{"compound": "Ca₂Pt₃AgSi₄", "space_group": "P4̄m2", "method": "DFT-r2SCAN", "hyperbolic bandwidth [eV]": 0.00, "mean imaginary dielectric constant ε₂ due to interband transitions at wavelengths of 800 to 2500 nm": 40}
{"compound": "Ag₂Zn₂Al", "space_group": "C2/c", "method": "DFT-r2SCAN", "C11 [GPa]": 180, "C12 [GPa]": 76.0, "C13 [GPa]": 76.5, "C22 [GPa]": 158, "C23 [GPa]": 71.7, "C33 [GPa]": 157}
{"compound": "LiUSiO5", "space_group": "C2/c", "method": "r²SCAN+U", "Si–O nearest-neighbor distance [angstrom]": 1.63, "Li–O nearest-neighbor distance [angstrom]": 1.92, "U–O nearest-neighbor distance [angstrom]": 2.12}
{"compound": "LiEuAsS₃", "space_group": "P2₁/c", "method": "DFT-r2SCAN", "elastic shear modulus [GPa]": 22.8, "Young's modulus [GPa]": 56.8, "Poisson's ratio σ": 0.25, "mass per unit volume [g cm⁻³]": 4.22, "B [GPa]": 36.3, "elastic anisotropy (universal index)": 0.44}